{"formula": "calcium magnesium bismuth antimonide (Ca2MgBiSb)", "sg": "Cmc21", "xc": "r²SCAN + spin-orbit coupling", "remark": "The undoped crystal's own electrons and holes change the coefficient by 10 μV/K or more up to 10¹⁹ per cm³ at 600 K and up to 10¹⁹ at 900 K, and the second set's often at heavier doping and lower temperature too. Those values hang on the gap, and on giving electrons and holes the same relaxation time. r2SCAN usually makes a gap too narrow. HSE06 gives these bands a gap of 0.35 eV", "intrinsic carrier density at 300 K [per cm³]": 4e+16, "intrinsic carrier density at 600 K [per cm³]": 1.4e+18, "intrinsic carrier density at 900 K [per cm³]": 6.1e+18}
{"formula": "La3CuSiSe7", "sg": "P63", "xc": "r²SCAN + spin-orbit coupling", "intrinsic carrier density at 900 K [per cm³]": 4.6e+15}
{"formula": "stannite Cu2HgGeS4", "sg": "I-42m", "xc": "r²SCAN + spin-orbit coupling", "remark": "The undoped crystal's own electrons and holes change the coefficient by 10 μV/K or more up to 10¹⁹ per cm³ at 600 K and up to 10²⁰ at 900 K, and the second set's often at heavier doping and lower temperature too. Those values, of which some even have their sign reversed, hang on the gap, and on giving electrons and holes the same relaxation time. r2SCAN usually makes a gap too narrow. HSE06 gives these bands a gap of 1.09 eV", "intrinsic carrier density at 300 K [per cm³]": 1.7e+16, "intrinsic carrier density at 600 K [per cm³]": 1.1e+18, "intrinsic carrier density at 900 K [per cm³]": 6.2e+18}
{"formula": "Hf2ZrNiPd3As4", "sg": "Pm", "xc": "HSE06 + spin-orbit coupling", "intrinsic carrier density at 300 K [per cm³]": 1.9e+20, "intrinsic carrier density at 600 K [per cm³]": 2.5e+20, "intrinsic carrier density at 900 K [per cm³]": 3.4e+20}
{"formula": "indium monosulfide", "sg": "P-6m2", "xc": "r²SCAN + spin-orbit coupling", "intrinsic carrier density at 900 K [per cm³]": 1.3e+16}
{"formula": "CdZnSeS", "sg": "P3m1", "xc": "HSE06 + spin-orbit coupling", "intrinsic carrier density at 900 K [per cm³]": 1.8e+15}
{"formula": "copper niobium fluoride (CuNbF6)", "sg": "Fm-3m", "xc": "r²SCAN + spin-orbit coupling", "remark": "The undoped crystal's own electrons and holes change the coefficient by 10 μV/K or more up to 10¹⁹ per cm³ at 600 K and up to 10²⁰ at 900 K, and the second set's often at heavier doping and lower temperature too. Those values hang on the gap, and on giving electrons and holes the same relaxation time. r2SCAN usually makes a gap too narrow. HSE06 gives these bands a gap of 1.89 eV", "intrinsic carrier density at 300 K [per cm³]": 8.5e+15, "intrinsic carrier density at 600 K [per cm³]": 1.2e+19, "intrinsic carrier density at 900 K [per cm³]": 1.5e+20}
{"formula": "AgScP2Se6", "sg": "P-31c", "xc": "r²SCAN + spin-orbit coupling", "intrinsic carrier density at 900 K [per cm³]": 2.5e+16}